Computed values

Task: estimate the r2SCAN meta-GGA result for IrTa3 [Pm-3n, cubic].
Answer: absorption of a small sphere in water (400 to 700 nm) 8.6 μm²/μm³ and absorption of a small sphere in water (700 to 1350 nm) 3.4 μm²/μm³

Q: What does r²SCAN+rVV10 give for HgPb4Se5 [I4/mmm, tetragonal]?
A: The absorption of a small sphere in water (400 to 700 nm) is 6.8 μm²/μm³ and the absorption of a small sphere in water (700 to 1350 nm) is 0.86 μm²/μm³.

Task: estimate the r2SCAN meta-GGA result for SrAl2Ge2 [I4/mmm].
Answer: absorption of a small sphere in water (400 to 700 nm) 5.3 μm²/μm³ and absorption of a small sphere in water (700 to 1350 nm) 2.2 μm²/μm³

Task: estimate the r2SCAN meta-GGA result for AuZrB [Cmcm, orthorhombic].
Answer: absorption of a small sphere in water (400 to 700 nm) 13 μm²/μm³ and absorption of a small sphere in water (700 to 1350 nm) 5.3 μm²/μm³